Calculated properties

Pd5Ga3 [Pbam, No. 55] was studied in r2SCAN, where its ρ equals 10.57 g/cm3, its ΔE vs. competing phases equals 13 meV per atom, its energy of cohesion equals 4.26 eV/atom and its D(E_F) equals 0.39 per eV per atom.
BaRu2Sb2 [I4/mmm, No. 139] was studied in r2SCAN, where its modulus of rigidity (G) equals 36 GPa and its Young's modulus of elasticity equals 90 GPa.
Within r2SCAN, Cr2UO6 [P-31m] is found to have an enthalpy of formation of -2.81 eV/atom.
Ti3V2O9 [C2/c] was studied in HSE06, where its enthalpy of formation equals -3.03 eV/atom.